At the r²SCAN+rVV10 level, the Mo interstitial in stibnite Sb$_{2}$S$_{3}$ [Pnma, no. 62] (remark: this charge state isn't settled) shows a Bader charge of the Mo atom in charge state -4 of 0.88 e.